| Formula | Space group | System | Theory | Remark | Result |
|---|---|---|---|---|---|
| Cu₈NiO₁₆Sr₇ | No. 8 | - | r2SCAN+U | - | calculated density 5.77 g/cc; formation energy with respect to competing phases 76 meV per atom |
| Bi₂Hf | No. 58 | - | r2SCAN+rVV10 | - | calculated density 12.48 g/cc; formation energy with respect to competing phases 13 meV per atom; cohesive energy E_c 4.12 eV atom⁻¹; electronic DOS g(E_F) 0.22 per eV per atom |
| Mo₃Nd₂O₁₂ | No. 15 | - | the study of doping limits (r2SCAN, against HSE06's band edges) | - | E_C − E_F at the n-type doping limit 0.35 eV; p-type doping limit relative to the valence band maximum 2.46 eV |
| aluminate sodalite Al₆O₁₆Sr₄W | No. 217 | - | an estimate of Ce³⁺'s light (r2SCAN+U ΔSCF and a learned potential's force constants, scaled to measurement) | in a strongly distorted host | estimated Ce³⁺ 5d–4f photoluminescence (PL) energy 3.26 eV |
| GeNiPr | No. 62 | - | r2SCAN | 4f levels left out | calculated energy band gap 0.00 eV |
| Cs₂I₆O₁₈Pd | No. 148 | - | r2SCAN | - | calculated density 5.12 g/cc; formation energy with respect to competing phases -13 meV per atom; cohesive energy E_c 2.95 eV atom⁻¹ |
| CrIr₆O₃₆Sc₁₇ | No. 1 | - | r2SCAN | - | atomic volume 11.6 Å3/atom |
| Bi₄InTe₇ | No. 164 | - | r2SCAN+rVV10 | - | calculated energy band gap 0.00 eV |
| InO₉V₃ | No. 11 | - | HSE06 | - | net magnetic moment μ 0.00 μ_B/atom |
| GaNV₃ | No. 63 | (130)-oriented surface | r2SCAN | - | work function 4.39 eV |
| Th2Ge | I4/mcm | (111) surface | r2SCAN+rVV10 | - | work function 3.31 eV |
| BaO₆PbSi₂ | No. 4 | - | r2SCAN+rVV10 | - | calculated density 5.36 g/cc; formation energy with respect to competing phases 37 meV per atom; cohesive energy E_c 6.03 eV atom⁻¹ |